Simulation summary

ZrSeTe (P21/m, No. 11) | r²SCAN+D3(BJ) | a-axis lattice constant: 6.590 Å | cell length b: 3.891 Å | lattice constant c: 6.734 Å | mass density: 5.731 g/cm3 | average distance from each atom to its closest neighbor: 2.751 Å | conventional unit-cell parameter β: 91.76 degrees
ThOI2 (R3m, No. 160), two-dimensional crystal, 1L | MACE-MPA-0+D3(BJ) (machine-learned potential) | cleaving energy: 0.3 J m-2
Fe2NiB (Pnma), (010) surface, 9.8 Å film | PBEsol+DMFT | highest long-lived on-site d-electron moment in the paramagnetic (PM) phase: 2.423 μB | highest instantaneous on-site magnetic moment of the d electrons: 2.653 μB
In4GaNAs4 (I-4, No. 82), V_In^{0} center, periodic cell with 30 atoms | hybrid DFT (HSE06) | calculated largest eigenvalue gap in the neighborhood of the Fermi level: 0.347 eV | calculated E_gap (HOMO-LUMO): 0.000 eV
distrontium stannate (Cmce, No. 64), Rb_Sr center, 1/8 substitution | TPSSh | calculated E_gap (HOMO-LUMO): 1.654 eV | total spin moment per cell: 1 μB | largest atomic spin magnetic moment: 0.516 μB
MoFeRhNi (I-4m2, No. 119), Fe_Ni^{0} center, periodic cell with 36 atoms | SOGGA11 | density of electronic states g(E) within roughly 0.4 eV on either side of the Fermi level: 0.962 states/eV per atom | degree of spin polarisation around EF: -16.67 % | total spin moment per cell: 21.28 μB | largest atomic spin magnetic moment: 2.173 μB
Ag3Al (P-6m2), (11-20) surface, 4.3 Å film | HISS | calculated energy band gap: 0.0 eV
Ge11Si (R3, No. 146), V_Ge^{0} center (site 4 of 7), periodic cell with 48 atoms | hybrid DFT (HSE06) | calculated E_gap (HOMO-LUMO): 0.000 eV
RhPt3In (Cmcm, No. 63), (001) facet, thickness t = 3.9 Å | rev-vdW-DF2 | WF: 5.3 eV
TiCr2 (Fd-3m, No. 227), Ga_Ti center, 1/8 substitution | hybrid DFT (HSE06) | energy of substitution: 0.5 eV
CoCuSn4 (R-3m), (11-20) surface, 4.4 Å film | SOGGA (remark: doubtful: it includes the strain energy of another functional's geometry) | specific surface energy: 0.9 J m-2
Y2BiTe (R-3m, No. 166), O_i^{0} center, periodic cell with 28 atoms | HISS | density of electronic states g(E) within roughly 0.4 eV on either side of the Fermi level: 0.289 states/eV per atom
Zr3TaW8 (P3m1) | hybrid DFT (HSE06) | calculated energy band gap: 0.0 eV
Ti2Ta2Co (I4/mmm), neutral Co-on-Ta antisite, 25-atom cell | DFT (PBEsol) | avg. 1NN radial relaxation around the defect (+ outward, − inward): -0.029 Å | largest host-atom relaxation distance: 0.153 Å
HPbOI (Pnma), (010) surface, 10.4 Å film | sX-LDA | calculated minimum direct energy gap: 3.406 eV
Cs2BiF6 (P-3m1, No. 164), V_Cs^{0} center, periodic cell with 27 atoms | DFT (r2SCAN) (remark: doubtful: the average over energy may be far from the value at the Fermi level itself, and can even change the other way) | density of electronic states g(E) within roughly 0.4 eV on either side of the Fermi level: 0.316 states/eV per atom
SrPbSe2 (P4/mmm, No. 123), (110) facet, thickness t = 12.3 Å | PET-MAD-S 1.6 (machine-learned potential) | specific surface energy: 0.3 J m-2
Cs2ThCl6 (Fm-3m, No. 225), K_Cs center, 1/8 substitution | OFR2 (remark: doubtful: it includes the strain energy of another functional's geometry) | energy of substitution: 0.6 eV
V2IrC (R3m, No. 160), (11-20) facet, thickness t = 5.6 Å | DFT (PBEsol) | specific surface energy: 3.5 J m-2
TiMo2W3PtAl (P1) | r²SCAN-L | ΔEf: -0.1 eV atom⁻¹
CaAl3Ge (P1, No. 1), As_Ge center, x_As = 20% | DFT (PBEsol) | density of electronic states g(E) within roughly 0.4 eV on either side of the Fermi level: 0.417 states/eV per atom
Sr2Ag2Ga (C2/c, No. 15), (100) facet, thickness t = 10.0 Å | hybrid DFT (HSE06) | calculated energy band gap: 0.0 eV
In8N3Sb5 (Cm), neutral In vacancy (site 1 of 8), 48-atom cell, from the pure elements | SOGGA (remark: doubtful: it includes the strain energy of another functional's geometry) | formation energy E_f: 0.8 eV
Te2As2Se, Sc_Te center in a sheet, 1/24 substitution | hybrid DFT (HSE06) (remark: doubtful) | VBM depth below vacuum: 5.1 eV
SrCuInSe3 (P21/m), (010) surface, 10.1 Å film | PET-MAD-S 1.6+D3(BJ) (machine-learned potential) | specific surface energy: 0.7 J m-2
NaBC (P63/mmc), (11-20) surface, 7.0 Å film | HISS | VBM depth below vacuum: 3.3 eV
PdGeBi (C2/m, No. 12), (100) facet, thickness t = 4.4 Å | hybrid DFT (HSE06) | WF: 4.0 eV
RaMnTeO6 (P312, No. 149) | DFT (r2SCAN) | calculated largest eigenvalue gap in the neighborhood of the Fermi level: 2.196 eV | calculated E_gap (HOMO-LUMO): 2.196 eV
ordered Sn0.4Ge0.6S0.2Se0.8 (Cm, No. 8), Al_Sn center (next to 6 Se), 1/6 substitution | WC (remark: doubtful: it includes the strain energy of another functional's geometry) | energy of substitution: 0.1 eV
Sr3Cr2O8 (R-3m, No. 166), V_Cr^{0} center, periodic cell with 26 atoms | DFT (r2SCAN) | density of electronic states g(E) within roughly 0.4 eV on either side of the Fermi level: 0.354 states/eV per atom | degree of spin polarisation around EF: 67.42 % | total spin moment per cell: 5.954 μB | largest atomic spin magnetic moment: 0.994 μB
Nb3Co8Pt (P3m1, No. 156), Mo_Nb center (next to 12 Co, 1 Nb and 3 Pt), 1/9 substitution | SOGGA11 (remark: not the ground state) | density of electronic states g(E) within roughly 0.4 eV on either side of the Fermi level: 1.356 states/eV per atom | degree of spin polarisation around EF: -3.98 % | total spin moment per cell: 3.721 μB | largest atomic spin magnetic moment: 0.460 μB
Ag6Cu3AlIn2 (C2/m, No. 12) | hybrid DFT (HSE06) (remark: doubtful: it includes the strain energy of another functional's geometry) | mixing energy relative to Ag2CuAl and Ag2CuIn in the P4/mmm structure: 5.640 meV atom⁻¹